First-principles data

bare W(110) as against amorphous SiO2 with 4.1 × 10¹⁴ OH/cm², initial uptake of Hf(NO3)4 after the inhibitor acetic acid (100 Pa; a full layer wherever it stays), precursor pressure of 10 Pa by transition-state theory on optB88-vdW//r2SCAN+rVV10 (no better than guessing on published processes) (remark: r2SCAN+rVV10 missed its lab check on sticking probabilities; first steps on ideal surfaces, not a film's selectivity; one patch of a glass that a learned potential made; the limits are for a further step that takes 1 s or no time; the slab has a lower form; this approach missed its lab check on selectivity; uptake on W(110) is rough) → lower limit of log10 of the uptake rate on W(110) over that on SiO2 (150 °C) 0.0, upper limit of log10 of the uptake rate on W(110) over that on SiO2 (150 °C) 8.8